Calculated properties

r²SCAN+rVV10 run on BaNi2As2O8 (space group R-3), In_{Ni}, 1 in every 8 substituted (remark: doubtful: it includes the strain energy of another functional's geometry) finished: substitutional energy = 0.83 eV
HSE06 run on Cu2HfSe3 (space group P-1), P_{Se} (next to 3 Cu and 3 Hf), 1 in every 12 substituted (remark: doubtful: it includes the strain energy of another functional's geometry) finished: substitutional energy = 1.55 eV
PBEsol run on PrNi4Cd (space group F-43m), Hg_{Cd}, 1 in every 4 substituted (remark: doubtful) finished: substitutional energy = -0.07 eV
SevenNet-0 (machine-learned potential) run on ε-FeSi-type NiSi, Cu_{Ni}, 1 in every 16 substituted finished: substitutional energy = 1.23 eV